{"compound": "Cs2AgYBr6", "space_group": "P4/mmm", "system": "P4/mmm atomic arrangement with 67% mixed pairs", "method": "PET-OMAD-S (machine-learned potential)", "energy difference ΔE with respect to the Fm-3m ordered configuration [meV/atom]": 25.54}